According to DFT-PBEsol, Al diffusion along the (11-22)[1-100] symmetric tilt grain boundary in hcp Ru (remark: the same calculation in r2SCAN missed its lab check) has a segregation energy from its most stable site in bulk Ru (negative if bound) of -0.34 eV.